WC run on Ti2MnIn (P4/mmm), (110) surface, 6.4 Å film finished: WF = 4.15 eV
GAM run on MgNiF5 (C2/c), neutral O interstitial, 28-atom cell, from the pure elements (remark: not the ground state; doubtful: it includes the strain energy of another functional's geometry) finished: ΔEf = 2.59 eV